{"compound": "clean Cu(100) surface", "system": "surface Cu atom (bonded to 8 Cu, and to F of the adsorbate; 0.1 Å above the adsorbate-free surface's top heavy atom; one of 4 alike) beside reacted XeF2 (split into Xe (on Cu) and 2 × F (on Cu)), adsorbed at an areal density of 0.99/nm²", "method": "r2SCAN on r2SCAN+rVV10 geometries", "remark": "other products may be lower", "initial-state Bader charge of Cu (no core hole) [e]": 0.25, "Bader atomic charge q(Cu) in the core-hole final state, hole charge counted [e]": 0.73}